Computed values

| compound | system | theory | remark | result |
|---|---|---|---|---|
| geminal-silanol-terminated α-quartz SiO2(0001) (9.7 OH nm⁻²) | etch step (*O)2SiF2 + HCl(g) + NH3(g) → (*O)SiClF2 + *OH + NH3(g) (HCl breaking the Si-O back bond, with NH3 as the proton's relay), 1.44 nm² supercell | rev-vdW-DF2//r2SCAN+rVV10 | r2SCAN+rVV10 missed its lab check on barriers; a higher saddle may lie on the way; the saddle covers only a later part of the step; the saddle covers only part of the step | reverse barrier height measured from the adsorbed product state 0.16 eV |
| fluorinated monoclinic HfO2(-111) surface at a F coverage of 18.3 nm⁻² | ligand transfer F* + HBr → Br* + HF, which hands Br to a top Hf atom (originally bonded to 5 F and 3 O), surface unit cell of 1.31 nm² | rev-vdW-DF2//r2SCAN+rVV10 | r2SCAN+rVV10 missed its lab check on barriers; a higher saddle may lie on the way; a lower path may exist; a surface atom is also pulled from its site; other bonds change too; the saddle covers only part of the step; the starting site has a lower form; the surface is metastable, as it has a lower form | Ea,rev (from the adsorbed products) 0.58 eV |
| Ge(111) whose top-layer Ge atoms each carry one Br | etch step (*Ge)2GeBr2 + HCl(g) → (*Ge)GeBr2Cl + *GeH (HCl breaking the Ge-Ge back bond; once the site has reacted with 1 Br2), surface unit cell of 1.25 nm² | RPBE//r2SCAN+rVV10 | r2SCAN+rVV10 missed its lab check on barriers; a barrierless path may exist; a higher saddle may lie on the way; an adsorbed atom starts beneath the surface; includes the strain of a crowded layer; other bonds change too; the path was followed in a higher electronic state; the saddle covers only a later part of the step; the saddle covers only part of the step | transition-state energy relative to the final state, ETS − EFS 1.10 eV |
| Si(100) 2×1 with both atoms of every dimer bearing one Cl | etch step (*Ge)2(*SiCl)SiCl + Cl(g) → (*Ge)(*SiCl)SiCl2 + *Ge• (Cl• breaking the Si-Ge back bond, from the Si side; Ge in place of two of the site's Si neighbours), surface unit cell of 1.18 nm² | HSE06-D3(BJ)//r2SCAN+rVV10 | this method missed its lab check on barriers; its electronic state is in doubt; semilocal DFT tends to lower or remove radicals' barriers; the saddle covers only part of the step; the saddle may be that of another motion | transition-state energy relative to the final state, ETS − EFS 1.32 eV |